Calculations on HfTa2NbC4 (space group I4/mmm) with PET-MAD-S 1.6 (machine-learned potential) yield a VRH shear modulus G of 159.2 GPa, an aggregate Young's modulus Y (VRH) of 395.8 GPa, an elastic stiffness constant C11 of 604.6 GPa, an elastic stiffness constant C12 of 85.64 GPa, an elastic stiffness constant C13 of 79.89 GPa and an elastic stiffness constant C33 of 613.3 GPa.

With PET-OMat-S (machine-learned potential), we obtain for Tl4C3 (space group R-3m) a VRH shear modulus G of 28.13 GPa, an aggregate Young's modulus Y (VRH) of 73.40 GPa, an elastic stiffness constant C11 of 123.4 GPa, an elastic stiffness constant C12 of 55.75 GPa, an elastic stiffness constant C13 of 32.86 GPa and an elastic stiffness constant C33 of 88.88 GPa.